tetragonal Cl$_{2}$CrF$_{4}$La in I4/mmm, (001) biaxial strain, ε = -1% by PBEsol => volume per atom 22 Å3/atom
monoclinic C$_{5}$HfTa$_{2}$TiV in Pm, (001) biaxial strain, ε = +1.6% by HSE06 => volume per atom 11 Å3/atom
PrAgAl3 in I4mm by PET-OMat-S (machine-learned potential) => volume per atom 21 Å3/atom
tetragonal CoFeHfSi in P4$_{2}$22 by PET-OMat-S (machine-learned potential) => volume per atom 13 Å3/atom